DFT results

crystal, space group, case, functional, result
AlWMo, "I4mm, tetragonal", "(100) slab, 6.5 Å thick", r²SCAN, density of states N(E) averaged over approximately E_F ± 0.2 eV 0.625 states/eV per atom
LaSe, -, "film with its surfaces parallel to the (110) planes, thickness ~8 Å, Pb replacing the outermost La atoms", r²SCAN+SOC, density of states N(E) averaged over approximately E_F ± 0.2 eV 0.418 states/eV per atom
Au, -, "film with its surfaces parallel to the (111) planes, thickness ~7 Å, Fe replacing the outermost Au atoms", MS2, density of states N(E) averaged over approximately E_F ± 0.2 eV 1.557 states/eV per atom; spin polarization near E_F -81.09 %; largest atomic spin magnetic moment 3.172 μB
WMoGeSi3, Amm2, -, GGA-PBE, density of states N(E) averaged over approximately E_F ± 0.2 eV 0.102 states/eV per atom
WC, P63mc, "(10-10) surface, 10.8 Å film", GGA-PBE, density of states N(E) averaged over approximately E_F ± 0.2 eV 0.358 states/eV per atom
Cu, -, "film with its surfaces parallel to the (111) planes, with a thickness of about 8 Å", MS2, density of states N(E) averaged over approximately E_F ± 0.2 eV 0.329 states/eV per atom
Rh, -, "film with its surfaces parallel to the (0001) planes, with a thickness of about 11 Å", LDA, density of states N(E) averaged over approximately E_F ± 0.2 eV 1.649 states/eV per atom
Mo, Im-3m, "(001) surface, 9.4 Å film", GGA-PBEsol, density of states N(E) averaged over approximately E_F ± 0.2 eV 1.050 states/eV per atom
Ti2SiGe, "C2/m, monoclinic", -, GGA-PBEsol, density of states N(E) averaged over approximately E_F ± 0.2 eV 0.530 states/eV per atom; mean Fermi velocity ⟨v_F⟩ 3.500 10⁵ m/s
IrPd, "R-3m, rhombohedral", "(11-20) slab, 6.8 Å thick", GGA-PBE, density of states N(E) averaged over approximately E_F ± 0.2 eV 1.740 states/eV per atom
AuCuSn2, "Imm2, orthorhombic", "(010) slab, 5.3 Å thick", GGA-PBEsol, density of states N(E) averaged over approximately E_F ± 0.2 eV 0.622 states/eV per atom
GeSiC, C2/m, "(010) surface, 6.9 Å film", GGA-PBE, density of states N(E) averaged over approximately E_F ± 0.2 eV 0.259 states/eV per atom